DFT results

Formula & Space group & System & Theory & Result & measured \\
\hline
Na2LiBi3S6 & P2/m & - & PET-MAD-S 1.6 (machine-learned potential) & bulk modulus B0 63 GPa & - \\
R8 Ge & R-3 & - & PBEsol & single-crystal elastic constant C33 106.0 GPa; single-crystal elastic constant C44 45.32 GPa; ν (Hill average) 0.222; theoretical Vickers hardness (Hv, empirical model) 6.619 GPa; polycrystalline longitudinal sound velocity 4.567 km s⁻¹; transverse sound velocity vt of the polycrystalline aggregate 2.730 km s⁻¹ & Ge (Fd-3m): Poisson's ratio = 0.27 (298 K), microindentation hardness = 800 kgf/mm² (single crystal), longitudinal speed of sound = 5400 m/s (low frequency); Ge (cubic, Fd-3m): transverse speed of sound = 3.207 km/s (0 K) \\
monoclinic N6 Nb5 Ta1 & C2/m & - & PET-MAD-S 1.6 (machine-learned potential) & wavenumber of the lowest-lying optical phonon at the Brillouin zone centre (negative if imaginary) -163.3 cm^-1 & - \\
tetragonal Nb1 O2 & I41/a & (001) plane strained biaxially by -1.5% & MACE-MPA-0 (machine-learned potential) & atomic volume 12.0 A^3/atom & - \\